Compound & Symmetry & System & Method & Remark & Result \\
\hline
tetragonal Ca1 Cu2 Si2 & I4/mmm & - & r2SCAN + Boltzmann transport & this method missed its lab check & phonon-limited resistivity at 673 K (along a) 23.7 μΩ cm; phonon-limited resistivity at 673 K (along c) 17.1 μΩ cm; phonon-limited resistivity at 673 K (averaged over directions) 21.0 μΩ cm \\
hexagonal aluminium diboride (AlB$_{2}$) & P6/mmm & - & r2SCAN + Boltzmann transport & this method missed its lab check & phonon-limited resistivity at 673 K (along a) 13.7 μΩ cm; phonon-limited resistivity at 673 K (along c) 11.1 μΩ cm; phonon-limited resistivity at 673 K (averaged over directions) 12.7 μΩ cm \\
tetragonal Ru2 Si2 Y1 & I4/mmm & - & RPBE + Boltzmann transport & the same calculation in r2SCAN missed its lab check & phonon-limited resistivity at 673 K (along a) 49.6 μΩ cm; phonon-limited resistivity at 673 K (along c) 29.4 μΩ cm; phonon-limited resistivity at 673 K (averaged over directions) 40.3 μΩ cm \\
HfRuP & P-62m & - & r2SCAN + Boltzmann transport & this method missed its lab check; the phonons aren't converged; the lattice has imaginary phonons at 295 K in one or more functionals; the mean free path is too short for Boltzmann transport to be reliable & phonon-limited resistivity at 673 K (along a) 1140 μΩ cm; phonon-limited resistivity at 673 K (along c) 237 μΩ cm; phonon-limited resistivity at 673 K (averaged over directions) 502 μΩ cm \\
hexagonal Li1 Pt1 & P$\bar{6}$m2 & - & PBEsol + Boltzmann transport & the same calculation in r2SCAN missed its lab check & phonon-limited resistivity at 673 K (along a) 8.08 μΩ cm; phonon-limited resistivity at 673 K (along c) 26.8 μΩ cm; phonon-limited resistivity at 673 K (averaged over directions) 10.5 μΩ cm \\
theta-CuAl2 & I4/mcm & - & r2SCAN + Boltzmann transport & this method missed its lab check & phonon-limited resistivity at 673 K (along a) 13.4 μΩ cm; phonon-limited resistivity at 673 K (along c) 12.8 μΩ cm; phonon-limited resistivity at 673 K (averaged over directions) 13.2 μΩ cm \\
delta-dinickel silicide & - & - & r2SCAN + Boltzmann transport & this method missed its lab check & phonon-limited resistivity at 673 K (along a) 39.8 μΩ cm; phonon-limited resistivity at 673 K (along b) 36.0 μΩ cm; phonon-limited resistivity at 673 K (along c) 43.5 μΩ cm; phonon-limited resistivity at 673 K (averaged over directions) 39.5 μΩ cm \\
C54 titanium disilicide & Fddd & a < b < c & RPBE + Boltzmann transport & the same calculation in r2SCAN missed its lab check & phonon-limited resistivity at 673 K (along a) 28.2 μΩ cm; phonon-limited resistivity at 673 K (along b) 31.4 μΩ cm; phonon-limited resistivity at 673 K (along c) 32.1 μΩ cm; phonon-limited resistivity at 673 K (averaged over directions) 30.5 μΩ cm \\